First-principles data

| Crystal | Symmetry | System | Method | Remark | Result |
|---|---|---|---|---|---|
| Rb$_{2}$I$_{4}$O$_{11}$ | P6$_{3}$, no. 173 | temperature: 300 | Boltzmann equation in the hybrid HSE06 | - | mean relative phonon linewidth at 300 K (BTE, HSE06) 8.99 % |
| PdFe$_{2}$MgO$_{6}$(012) | Pna2$_{1}$, no. 33 | - | r²SCAN+U | may be polar | surface energy 1.23 J m-2 |
| Be2GeSiN4 | I-4 | - | r²SCAN+rVV10 | - | E$_{f}$ -1.14 eV/atom |
| Pd$_{3}$Mn | I4/mmm, no. 139 | - | r2SCAN | - | magnetic moment 0.00 μB per atom |